Computed values

PBEsol gives Hg3Mn4S3Te4 (R3m) (on the lattice of Hg3Zn4S3Te4) a DOS within ~0.4 eV of EF of 0.418 states/eV per atom, a spin polarization near the Fermi level of -42.07 % and a highest spin moment of any atom of 4.311 μ_B. PET-OMat-S (machine-learned potential) predicts that Nb4Co3Ni3Al2 (Pm, #6) has a formation energy from the elements of -0.33 eV/atom. r2SCAN gives Rh3Ag2Cu2 (I4mm, #107) a density of 10.91 g/cm3, a nearest-neighbor distance averaged over all atoms of 2.635 Å, a lattice parameter a of 2.731 Å, a lattice constant c of 26.59 Å and a ⟨dNN⟩ (Rh site, 12-fold coordination) of 2.707 Å. r2SCAN+rVV10 predicts that Ba2Sc2O5 (C2/m, #12) (remark: doubtful: it includes the strain energy of another functional's geometry) has a formation energy from the elements of -3.46 eV/atom.